DFT results

Task: estimate the r²SCAN result for Sc2NiAl4Si2 (space group I4/mmm).
Answer: reflectance (450 nm) 51 %, reflectance (550 nm) 48 %, reflectance (633 nm) 48 % and reflectance (650 nm) 49 %